First-principles data

r2SCAN+rVV10 run on Hg1 Mn4 Te4 (P4/nmm) finished: largest atomic moment = 4.18 μB, magnetisation = 0.00 T, lead of parallel spins over the best other order = -349 meV per magnetic atom
r²SCAN run on Ca1 Mn1 O2 (I-42d) finished: largest atomic moment = 3.85 μB, magnetisation = 0.00 T, lead of parallel spins over the best other order = -158 meV per magnetic atom
r2SCAN+rVV10 run on Fe2 Pd1 S4 (P-4m2) finished: largest atomic moment = 3.44 μB, magnetisation = 0.10 T, size of the spin polarisation at Fermi level = 8 %, lead of parallel spins over the best other order = -291 meV per magnetic atom
r2SCAN+rVV10 run on CoFeSe3 (P21/m) finished: largest atomic moment = 2.98 μB, magnetisation = 0.00 T, size of the spin polarisation at Fermi level = 0.00 %, lead of parallel spins over the best other order = -236 meV per magnetic atom
r2SCAN+rVV10 run on Cr2 Sn1 Te5 (Cmcm) finished: largest atomic moment = 3.02 μB, magnetisation = 0.28 T, size of the spin polarisation at Fermi level = 32 %, lead of parallel spins over the best other order = 14 meV per magnetic atom
r2SCAN+rVV10 run on Ge2MoS7 (P21/m) (remark: the magnetic order is undecided) finished: largest atomic moment = 0.35 μB, magnetisation = 0.00 T, size of the spin polarisation at Fermi level = 0.00 %, lead of parallel spins over the best other order = -1 meV per magnetic atom
r2SCAN+U run on F4 Hg1 Mn1 (I41md) finished: largest atomic moment = 4.27 μB, magnetisation = 0.00 T, lead of parallel spins over the best other order = -12 meV per magnetic atom
r²SCAN run on Fe1 La2 Ni1 Si2 (Pccm) finished: largest atomic moment = 2.09 μB, magnetisation = 0.00 T, size of the spin polarisation at Fermi level = 0.00 %, lead of parallel spins over the best other order = -121 meV per magnetic atom
GGA-PBEsol run on Fe2Al (P-3m1) finished: largest atomic moment = 2.10 μB, magnetisation = 1.36 T, size of the spin polarisation at Fermi level = 15 %, lead of parallel spins over the best other order = 75 meV per magnetic atom
HSE run on Ga4 O8 V1 (C2/m) (remark: the magnetic order is undecided) finished: largest atomic moment = 0.80 μB, magnetisation = 0.08 T, lead of parallel spins over the best other order = 0.0 meV per magnetic atom
r2SCAN+rVV10 run on Fe1 Te2 Tl1 (C2/m) finished: largest atomic moment = 3.23 μB, magnetisation = 0.00 T, lead of parallel spins over the best other order = -299 meV per magnetic atom
r²SCAN run on Ba1 Mo1 Se6 Sr2 (I4/mcm) (remark: the magnetic order is undecided) finished: largest atomic moment = 1.27 μB, magnetisation = 0.00 T
GGA-PBEsol run on Co2 Ga4 Li3 Pt7 (P4/nmm) (remark: the magnetic order is undecided) finished: largest atomic moment = 1.67 μB, magnetisation = 0.00 T, size of the spin polarisation at Fermi level = 0.00 %, lead of parallel spins over the best other order = -3 meV per magnetic atom
r²SCAN run on Al2 Mn2 Th1 (I4/mmm) finished: largest atomic moment = 3.72 μB, magnetisation = 0.00 T, size of the spin polarisation at Fermi level = 0.00 %, lead of parallel spins over the best other order = -182 meV per magnetic atom
GGA-PBEsol run on Al2 Fe3 Ga3 Li1 Pd1 (P4/nmm) (remark: the magnetic order is undecided) finished: largest atomic moment = 0.74 μB, magnetisation = 0.14 T, size of the spin polarisation at Fermi level = 53 %, lead of parallel spins over the best other order = 0.0 meV per magnetic atom
r²SCAN run on In1 Mn2 (I4/mmm) finished: largest atomic moment = 3.87 μB, magnetisation = 0.00 T, size of the spin polarisation at Fermi level = 0.00 %, lead of parallel spins over the best other order = -39.1 meV per magnetic atom